DFT results

compound & symmetry & system & method & lattice strain perpendicular to the (0001) planes [%] \\
\hline
Ge11C & P3m1 & -0.8% (0001) biaxial strain & r2SCAN meta-GGA & 0.276 \\
Zn2SnSiO6 & R3 & +1% (0001) biaxial strain & GGA-PBE & -0.489 \\